According to r2SCAN+D3(BJ), PdSe2Br2Cl4 in P-1, no. 2 has a CBM effective mass of 1.37 m₀.

According to DFT-r2SCAN, IrNiSi in P42/mmc, no. 131 has a lattice constant a of 3.801 angstrom, a unit-cell edge length c of 5.622 angstrom, a crystal density of 11.41 g/cm³ and a ⟨d_NN⟩ of 2.364 angstrom.

At the rev-vdW-DF2 level, O1-nickel dioxide (uniaxially strained by +1.5% along [1-100], zero transverse strain) shows a computed energy gap of 0.7 eV.

At the r2SCAN+SOC level, ZrW3Ge2 in I4mm, no. 107 shows a density of states within about 0.2 eV of the Fermi energy of 0.359 states/eV per atom.

According to LC-ωPBE, CaMgS2 in P4/mmm, no. 123 (+1.2% biaxial strain parallel to (001)) has a computed smallest direct gap of 8.201 eV.

According to MACE-MPA-0 (machine-learned potential), TaNb6Ag in Pm-3, no. 200 has a lowest zone-center optical phonon frequency (negative if imaginary) of 83.80 cm^-1.

According to PET-OMat-S (machine-learned potential), AgTaNb2W4 in C2/m has a lowest zone-center optical phonon frequency (negative if imaginary) of 78.31 cm^-1.

According to HSE06+D3(BJ), Bi2Se2IBr in Pm, no. 6 has a computed energy gap of 1.8 eV.